First-principles data

Compound; Symmetry; System; Method; Result; experiment
ZrTi3Si2Ge2; Pm; -1.5% biaxial strain in the (001) plane; r2SCAN meta-GGA; "lattice constant a 5.083 Å; lattice constant b 3.615 Å; lattice constant c 7.364 Å; density 5.708 g/cm³; mean distance to the nearest neighbour 2.516 Å; shortest distance from Ge to its first shell of neighbours 2.442 Å"; -
filled skutterudite As12Fe4Gd; -; -; PBE+U; lattice constant a 8.342 Å; a = 8.302 Å (filled skutterudite, polycrystal, powder X-ray diffraction)
CuGaS2; R3m; -; DFT (PBE); "lattice constant a 3.744 Å; lattice constant c 17.66 Å; density 4.585 g/cm³; mean distance to the nearest neighbour 2.338 Å"; CuGaS2 (chalcopyrite, I-42d): density 4.35 g/cm³
selenium; C2/m, #12; pressure: 1 GPa; r2SCAN meta-GGA; "lattice constant a 6.865 Å; lattice constant b 3.793 Å; lattice constant c 5.192 Å; density 5.824 g/cm³; mean distance to the nearest neighbour 2.639 Å; shortest distance from Se to another atom 2.615 Å"; Se (phase not stated) at ambient pressure: density 4.81 g/cm³ (printed as specific gravity)
K2NbO6Ta; P4/mmm, #123; -; DFT (PBEsol); "lattice constant a 3.988 Å; lattice constant c 7.977 Å; density 5.864 g/cm³; mean distance to the nearest neighbour 2.157 Å; shortest distance from O to its first shell of neighbours 1.992 Å; longest distance from O to its first shell of neighbours 1.997 Å"; -
NiPdSi; P3m1, #156; -; DFT (PBEsol); "lattice constant a 3.946 Å; lattice constant c 5.616 Å; density 8.472 g/cm³; mean distance to the nearest neighbour 2.348 Å; shortest distance from Ni to its first shell of neighbours 2.225 Å; longest distance from Ni to its first shell of neighbours 2.965 Å"; -
cobalt aluminide; R-3m, #166; -; DFT (PBEsol); "lattice constant a 2.682 Å; lattice constant c 11.51 Å; density 5.967 g/cm³; mean distance to the nearest neighbour 2.466 Å"; CoAl (B2, Pm-3m): density 6.14 g/cm³ (from lattice parameters)
Ba2ZrSi2O8; P4bm; +3% biaxial strain in the (001) plane; DFT (PBE); "lattice constant a 9.107 Å; lattice constant c 5.094 Å; density 4.323 g/cm³; mean distance to the nearest neighbour 1.851 Å; shortest distance from Si to its first shell of neighbours 1.606 Å; longest distance from Si to its first shell of neighbours 1.702 Å"; -
carbon; -; freestanding sheet; DFT (PBEsol); "lattice constant a 2.458 Å; mean distance to the nearest neighbour 1.419 Å; height between the outermost atoms 0.000 Å; shortest distance from C to its first shell of neighbours 1.419 Å; longest distance from C to its first shell of neighbours 1.419 Å"; -
NbO8Ti2V; Cmm2, #35; pressure: 3 GPa; DFT (PBEsol); "lattice constant a 6.499 Å; lattice constant b 6.529 Å; lattice constant c 5.901 Å; density 4.876 g/cm³; mean distance to the nearest neighbour 1.944 Å; shortest distance from Nb to its first shell of neighbours 1.964 Å"; -
PbSi7; Pm, #6; -; r2SCAN meta-GGA; "lattice constant a 6.544 Å; lattice constant b 3.937 Å; lattice constant c 6.866 Å; density 3.790 g/cm³; mean distance to the nearest neighbour 2.385 Å; β of the conventional cell 90.05 °"; -
CoPtSi2; Pm, #6; pressure: 6 GPa; DFT (PBEsol); "lattice constant a 5.211 Å; lattice constant b 3.360 Å; lattice constant c 11.65 Å; density 10.10 g/cm³; mean distance to the nearest neighbour 2.287 Å; shortest distance from Pt to its first shell of neighbours 2.376 Å"; -